Simulation summary

Compound  Symmetry  Functional  Calculated band gap [eV]
Lu4Te3SeS3  C2  PBEsol  1.17